Calculations on orthorhombic Rh<sub>2</sub>ZnAl [Pmma, no. 51] with DFT (r2SCAN) yield an elastic stiffness C11 of 354 GPa, an elastic stiffness C12 of 145 GPa, an elastic stiffness C13 of 114 GPa, an elastic stiffness C22 of 327 GPa, an elastic stiffness C23 of 147 GPa and an elastic stiffness C33 of 352 GPa.
With r2SCAN+rVV10, we obtain for orthorhombic C<sub>3</sub>H<sub>6</sub>ClN<sub>3</sub>O<sub>4</sub> [Cmc2<sub>1</sub>, no. 36] an elastic stiffness C44 of 13.0 GPa, an elastic stiffness C55 of 8.1 GPa and an elastic stiffness C66 of 12.8 GPa.
With DFT (r2SCAN), we obtain for tetragonal Ti<sub>2</sub>PtSi<sub>2</sub> [P4/mbm, no. 127] an elastic stiffness C11 of 341 GPa, an elastic stiffness C12 of 128 GPa, an elastic stiffness C13 of 126 GPa, an elastic stiffness C33 of 225 GPa, an elastic stiffness C44 of 120 GPa and an elastic stiffness C66 of 115 GPa.
Calculations on orthorhombic TiRh<sub>6</sub>In<sub>5</sub> [Cmmm, no. 65] with DFT (r2SCAN) yield an elastic stiffness C44 of 89.1 GPa, an elastic stiffness C55 of 85.7 GPa and an elastic stiffness C66 of 81.5 GPa.
Calculations on La2RuCuC [P4/mmm] with DFT (r2SCAN) yield an elastic stiffness C11 of 170 GPa, an elastic stiffness C12 of 39.9 GPa, an elastic stiffness C13 of 34.6 GPa, an elastic stiffness C33 of 342 GPa, an elastic stiffness C44 of 13.5 GPa and an elastic stiffness C66 of 26.1 GPa.
With r2SCAN+rVV10, we obtain for C12H14CuN4O4 [Fdd2] an elastic stiffness C44 of 0.6 GPa, an elastic stiffness C55 of 6.5 GPa and an elastic stiffness C66 of 14.7 GPa.
With DFT (r2SCAN), we obtain for rhombohedral Na<sub>3</sub>In<sub>3</sub>SnS<sub>8</sub> [R-3m, no. 166] an elastic stiffness C11 of 110 GPa, an elastic stiffness C12 of 36.6 GPa, an elastic stiffness C13 of 19.6 GPa, an elastic stiffness C33 of 61.0 GPa, an elastic stiffness C44 of 21.6 GPa and an elastic stiffness C14 of -2.3 GPa.
With DFT (r2SCAN), we obtain for cubic YMg<sub>2</sub> [Fd-3m, no. 227] an elastic stiffness C11 of 65.1 GPa, an elastic stiffness C12 of 34.0 GPa and an elastic stiffness C44 of 32.9 GPa.
Calculations on hexagonal Zr<sub>6</sub>RuSn<sub>2</sub> [P-62m, no. 189] with DFT (r2SCAN) yield an elastic stiffness C11 of 177 GPa, an elastic stiffness C12 of 75.5 GPa, an elastic stiffness C13 of 96.1 GPa, an elastic stiffness C33 of 144 GPa and an elastic stiffness C44 of 68.3 GPa.
With DFT (r2SCAN), we obtain for Y4SbAsS2 [P2/m] an elastic stiffness C11 of 148 GPa, an elastic stiffness C12 of 42.4 GPa, an elastic stiffness C13 of 55.3 GPa, an elastic stiffness C22 of 148 GPa, an elastic stiffness C23 of 55.9 GPa and an elastic stiffness C33 of 134 GPa.
Calculations on monoclinic Ca<sub>2</sub>Au<sub>2</sub>Zn<sub>3</sub> [C2/m, no. 12] with DFT (r2SCAN) yield an elastic stiffness C46 of -0.9 GPa.
With r2SCAN+rVV10, we obtain for monoclinic C<sub>12</sub>H<sub>13</sub>NO<sub>2</sub> [P2<sub>1</sub>, no. 4] an elastic stiffness C44 of 5.5 GPa, an elastic stiffness C55 of 6.5 GPa, an elastic stiffness C66 of 6.5 GPa, an elastic stiffness C15 of -0.3 GPa, an elastic stiffness C25 of -0.9 GPa and an elastic stiffness C35 of -1.0 GPa.
Calculations on La4PNTe2 [P2/m] with r2SCAN+rVV10 yield an elastic stiffness C44 of 54.7 GPa, an elastic stiffness C55 of 53.6 GPa, an elastic stiffness C66 of 39.1 GPa, an elastic stiffness C15 of -19.7 GPa, an elastic stiffness C25 of 19.1 GPa and an elastic stiffness C35 of -0.7 GPa.
Calculations on monoclinic Sm(IO<sub>3</sub>)<sub>3</sub> [P2<sub>1</sub>/c, no. 14] with DFT (r2SCAN) yield an elastic stiffness C44 of 19.2 GPa, an elastic stiffness C55 of 16.1 GPa, an elastic stiffness C66 of 20.0 GPa, an elastic stiffness C15 of 1.1 GPa, an elastic stiffness C25 of -8.0 GPa and an elastic stiffness C35 of -5.8 GPa.
With DFT (r2SCAN), we obtain for monoclinic BiSc<sub>6</sub>Se<sub>5</sub> [C2/m, no. 12] an elastic stiffness C44 of 62.7 GPa, an elastic stiffness C55 of 64.0 GPa, an elastic stiffness C66 of 44.7 GPa, an elastic stiffness C15 of -25.4 GPa, an elastic stiffness C25 of 25.4 GPa and an elastic stiffness C35 of 0.1 GPa.
Calculations on tetragonal MgZn<sub>2</sub>MoN<sub>4</sub> [I-42m, no. 121] with DFT (r2SCAN) yield an elastic stiffness C11 of 215 GPa, an elastic stiffness C12 of 120 GPa, an elastic stiffness C13 of 123 GPa, an elastic stiffness C33 of 191 GPa, an elastic stiffness C44 of 86.1 GPa and an elastic stiffness C66 of 89.3 GPa.
With r2SCAN+rVV10, we obtain for monoclinic PtAuTe<sub>4</sub> [C2/m, no. 12] an elastic stiffness C46 of 4.6 GPa.
Calculations on tetragonal Zr<sub>2</sub>TiInC [P4/mmm, no. 123] with DFT (r2SCAN) yield an elastic stiffness C11 of 268 GPa, an elastic stiffness C12 of 69.1 GPa, an elastic stiffness C13 of 74.6 GPa, an elastic stiffness C33 of 288 GPa, an elastic stiffness C44 of 80.2 GPa and an elastic stiffness C66 of 53.6 GPa.
With r2SCAN+rVV10, we obtain for triclinic C<sub>3</sub>H<sub>3</sub>O<sub>2</sub>N<sub>4</sub>I [P-1, no. 2] an elastic stiffness C44 of 10.7 GPa, an elastic stiffness C55 of 7.4 GPa, an elastic stiffness C66 of 5.0 GPa, an elastic stiffness C14 of -1.4 GPa, an elastic stiffness C15 of -0.6 GPa and an elastic stiffness C16 of 0.7 GPa.
With DFT (r2SCAN), we obtain for FeCoB [Fmmm] an elastic stiffness C44 of 142 GPa, an elastic stiffness C55 of 164 GPa and an elastic stiffness C66 of 141 GPa.
Calculations on rhombohedral MoPd<sub>2</sub>Au [R3m, no. 160] with DFT (r2SCAN) yield an elastic stiffness C11 of 229 GPa, an elastic stiffness C12 of 213 GPa, an elastic stiffness C13 of 134 GPa, an elastic stiffness C33 of 288 GPa, an elastic stiffness C44 of 45.0 GPa and an elastic stiffness C14 of -9.1 GPa.
Calculations on Ba6PdPt2Au [R3] with DFT (r2SCAN) yield an elastic stiffness C11 of 36.9 GPa, an elastic stiffness C12 of 19.2 GPa, an elastic stiffness C13 of 19.3 GPa, an elastic stiffness C33 of 39.5 GPa, an elastic stiffness C44 of 12.7 GPa and an elastic stiffness C14 of -1.0 GPa.
With r2SCAN+rVV10, we obtain for rhombohedral Bi<sub>2</sub>Ge<sub>2</sub>Te<sub>5</sub> [R3m, no. 160] an elastic stiffness C11 of 71.4 GPa, an elastic stiffness C12 of 22.4 GPa, an elastic stiffness C13 of 16.6 GPa, an elastic stiffness C33 of 40.5 GPa, an elastic stiffness C44 of 13.2 GPa and an elastic stiffness C14 of 3.7 GPa.
With DFT (r2SCAN), we obtain for tetragonal La2FeRuAs2O2 [P-4m2, #115] an elastic stiffness C11 of 180 GPa, an elastic stiffness C12 of 60.6 GPa, an elastic stiffness C13 of 68.6 GPa, an elastic stiffness C33 of 115 GPa, an elastic stiffness C44 of 43.3 GPa and an elastic stiffness C66 of 56.6 GPa.
With DFT (r2SCAN), we obtain for Y4SbPS2 [P2/m] an elastic stiffness C46 of 21.7 GPa.
Calculations on monoclinic RbSH [P2<sub>1</sub>/m, no. 11] with r2SCAN+rVV10 yield an elastic stiffness C11 of 20.2 GPa, an elastic stiffness C12 of 19.6 GPa, an elastic stiffness C13 of 5.0 GPa, an elastic stiffness C22 of 28.2 GPa, an elastic stiffness C23 of 5.0 GPa and an elastic stiffness C33 of 37.1 GPa.
Calculations on monoclinic Li<sub>3</sub>Gd(BO<sub>3</sub>)<sub>2</sub> [P2<sub>1</sub>/c, no. 14] with DFT (r2SCAN) yield an elastic stiffness C11 of 166 GPa, an elastic stiffness C12 of 78.0 GPa, an elastic stiffness C13 of 52.9 GPa, an elastic stiffness C22 of 113 GPa, an elastic stiffness C23 of 49.1 GPa and an elastic stiffness C33 of 152 GPa.
With DFT (r2SCAN), we obtain for orthorhombic La<sub>2</sub>NiCuZn<sub>4</sub> [Amm2, no. 38] an elastic stiffness C11 of 101 GPa, an elastic stiffness C12 of 79.0 GPa, an elastic stiffness C13 of 43.6 GPa, an elastic stiffness C22 of 126 GPa, an elastic stiffness C23 of 59.6 GPa and an elastic stiffness C33 of 100 GPa.
Calculations on MgTiPd2Ga2 [P-3m1] with DFT (r2SCAN) yield an elastic stiffness C11 of 225 GPa, an elastic stiffness C12 of 134 GPa, an elastic stiffness C13 of 47.9 GPa, an elastic stiffness C33 of 122 GPa, an elastic stiffness C44 of 28.4 GPa and an elastic stiffness C14 of -9.8 GPa.
With DFT (r2SCAN), we obtain for tetragonal TaNb<sub>2</sub>Ga [P4/mmm, no. 123] an elastic stiffness C11 of 284 GPa, an elastic stiffness C12 of 151 GPa, an elastic stiffness C13 of 120 GPa, an elastic stiffness C33 of 297 GPa, an elastic stiffness C44 of 77.1 GPa and an elastic stiffness C66 of 108 GPa.
With DFT (r2SCAN), we obtain for CaYSi2 [Amm2] an elastic stiffness C44 of 50.8 GPa, an elastic stiffness C55 of 43.0 GPa and an elastic stiffness C66 of 72.5 GPa.
With r2SCAN+rVV10, we obtain for monoclinic FePS<sub>3</sub> [C2/m, no. 12] an elastic stiffness C46 of -0.6 GPa.